Simulation summary

## amorphous InGaZnO4 (cooled at 3 K/ps), O atom (neighbours Ga at 1.81 Å (which has 3 O), Zn at 1.89 Å (4 O), In at 2.16 Å (6 O); 2.97 Å from the defect) at an O vacancy (charge +1; the missing O was bonded to 1 In, 1 Ga and 2 Zn; nearest metals Ga at 1.8 Å, Zn at 2.1 Å, Zn at 2.5 Å, In at 2.6 Å and Ga at 3.5 Å)
DFT-r2SCAN results
remark: not checked against measurements; a learned potential made the glass; it may ionize in a larger cell; this form is never the stable one in HSE06
¹⁷O isotropic hyperfine coupling constant: -43.8 MHz
principal ¹⁷O hyperfine coupling constant of smallest magnitude: -34.7 MHz
intermediate-magnitude principal value of the ¹⁷O hyperfine tensor: -35.3 MHz
oxygen-17 principal hyperfine parameter A of largest magnitude: -61.2 MHz